| Formula | Space group | Case | Theory | Remark | Result |
|---|---|---|---|---|---|
| tetragonal SrGa2Al6 | P4/mmm | - | r²SCAN | - | a-axis length 4.139 angstrom; c lattice constant 9.822 angstrom |
| CsAuH3 | I4/mmm | (100) surface, 12.5 Å film | HSEsol | - | calculated energy band gap 3.95 eV |
| MnFe2Si | Fm-3m | - | GGA-PBEsol | doubtful: the average over energy may be far from the value at the Fermi level itself, and can even change the other way | spin polarization near E_F 84.15 % |
| tetragonal MoNi9Ga2 | P4/mmm | - | BEEF-vdW | - | N(E) within ~0.4 eV of E_F 0.735 states/eV per atom |
| stishovite (SiO2) | P42/mnm | neutral Si vacancy, 24-atom cell, O-rich | MACE-MPA-0 (machine-learned potential) | - | formation enthalpy 5.13 eV |
| Ba2InO3Cl | P4/nmm | (100) surface, 8.4 Å film | SevenNet-0 (machine-learned potential) | - | surface energy 0.58 J/m^2 |
| monoclinic RuFeTe4 | P2/m | neutral V_Ru, 24-site supercell | PBEsol+SOC | doubtful: the moment doesn't fit the electron count, so bands are partly filled on this k-mesh | total spin magnetic moment of the cell 1.377 Bohr magnetons; highest spin moment of any atom 0.376 Bohr magnetons; maximum magnitude of the site-projected orbital moment 0.031 Bohr magnetons |
| wurtzite InP | P63mc | Ni substituting for In, 1 in 18 | DD-r2SCANH | doubtful | total spin magnetic moment of the cell 3 Bohr magnetons; highest spin moment of any atom 1.263 Bohr magnetons |
| tetragonal ZnTa2O6 | P42/mnm | C_O (site 1 of 2), 1 out of 24 | r2SCAN+D3(BJ) | - | total spin magnetic moment of the cell 2 Bohr magnetons; highest spin moment of any atom 1.016 Bohr magnetons |
| tetragonal RhPt | I41/amd | neutral V_Pt, 32-site supercell | HSE12s | - | N(E) within ~0.4 eV of E_F 1.029 states/eV per atom |
| Sr2Au3Sn4Ge | C222 | Cu substituting for Au (5-fold site), 1 in 9 | HSE | - | N(E) within ~0.4 eV of E_F 0.298 states/eV per atom |
| monoclinic MnBiSe2I | C2/m | Si_Bi, 16.7% Si-doped | GGA-PBEsol | not the ground state | total spin magnetic moment of the cell 29 Bohr magnetons; highest spin moment of any atom 4.283 Bohr magnetons |